Computed values

formula & space group & case & theory & result \\
\hline
CdS & P6$_{3}$mc, #186 & at the lattice parameters of HgS & PBE & mean distance to the nearest neighbour 2.598 Å; mean distance from the Cd site to its 4 nearest neighbours 2.600 Å \\
ZrMoS$_{4}$ & - & ultrathin sheet & PBEsol & mean distance to the nearest neighbour 2.437 Å; height between the outermost atoms 3.185 Å; lattice constant a 3.299 Å; lattice constant b 5.835 Å; mean distance from the Zr site to its 6 nearest neighbours 2.538 Å \\
PdNiGeSi & Pm & +4.5% biaxial strain in the (001) plane, other dimensions held & PBE & mean distance to the nearest neighbour 2.433 Å; shortest distance from Ge to its first shell of neighbours 2.501 Å; longest distance from Ge to its first shell of neighbours 3.006 Å \\
ZrCl4 & P2/c & +1.5% shear strain between [010] and [001] & PBE+D3(BJ) & mean distance to the nearest neighbour 2.395 Å; shortest distance from Zr to its first shell of neighbours 2.325 Å; longest distance from Zr to its first shell of neighbours 2.684 Å \\
rhombohedral perovskite LaGaO$_{3}$ & - & at the lattice parameters of LaTiO$_{3}$ & PBEsol & mean distance to the nearest neighbour 2.076 Å; mean distance from the Ga site to its 6 nearest neighbours 1.994 Å \\
InN & - & +3% biaxial strain in (10-10), no Poisson relaxation & PBEsol & mean distance to the nearest neighbour 2.192 Å; shortest distance from N to its first shell of neighbours 2.192 Å; longest distance from N to its first shell of neighbours 2.215 Å \\
IrPtSi$_{2}$ & Pmn2$_{1}$, #31 & +4.5% [010]/[100] shear strain & PBEsol & mean distance to the nearest neighbour 2.395 Å; shortest distance from Pt to its first shell of neighbours 2.400 Å; longest distance from Pt to its first shell of neighbours 2.984 Å \\
ordered Ge$_{0.5}$Si$_{0.5}$O$_{2}$ & P2$_{1}$/c, #14 & uniaxially strained by +2.25% along [001], zero transverse strain & r2SCAN & mean distance to the nearest neighbour 1.794 Å; shortest distance from Ge to its first shell of neighbours 1.878 Å; longest distance from Ge to its first shell of neighbours 1.905 Å \\
InGa5AlSb7 & R3m & +2.4% biaxial strain in the (10-10) plane, other dimensions held & PBE & mean distance to the nearest neighbour 2.740 Å; shortest distance from In to its first shell of neighbours 2.826 Å; longest distance from In to its first shell of neighbours 2.916 Å \\
Sr2Cu3InO7 & Pmmm & +2% uniaxial strain along [001], other dimensions held & PBE & mean distance to the nearest neighbour 2.061 Å; shortest distance from In to its first shell of neighbours 2.337 Å; longest distance from In to its first shell of neighbours 2.367 Å \\
InGa$_{3}$Se$_{2}$S$_{2}$ & P3m1, #156 & +3.6% biaxial strain in (10-10), no Poisson relaxation & PBE+D3(BJ) & mean distance to the nearest neighbour 2.463 Å; shortest distance from S to its first shell of neighbours 2.396 Å; longest distance from S to its first shell of neighbours 2.526 Å \\
YTaO$_{4}$ & P2$_{1}$, #4 & +2.25% [001]/[010] shear strain & PBEsol & mean distance to the nearest neighbour 2.036 Å; shortest distance from Ta to its first shell of neighbours 1.968 Å; longest distance from Ta to its first shell of neighbours 2.176 Å \\
GeSi$_{3}$C$_{3}$Sn & Pm, #6 & -2.4% biaxial strain in (010), no Poisson relaxation & LDA & mean distance to the nearest neighbour 1.937 Å; shortest distance from Ge to its first shell of neighbours 2.237 Å; longest distance from Ge to its first shell of neighbours 2.266 Å \\
MnCdCl4 & - & freestanding sheet, with the lattice vectors of MgCdCl4 & PBEsol & mean distance to the nearest neighbour 2.534 Å; height between the outermost atoms 2.855 Å; mean distance from the Mn site to its 6 nearest neighbours 2.521 Å \\
MoS$_{2}$ & - & ultrathin sheet & PBEsol & mean distance to the nearest neighbour 2.397 Å; height between the outermost atoms 3.453 Å; lattice constant a 3.130 Å; lattice constant b 5.655 Å; mean distance from the S site to its 3 nearest neighbours 2.422 Å \\
GaSbSeTe2 & - & sheet, on the lattice of InSbSeTe2 & PBEsol & mean distance to the nearest neighbour 2.852 Å; height between the outermost atoms 6.382 Å; mean distance from the Ga site to its 6 nearest neighbours 2.814 Å \\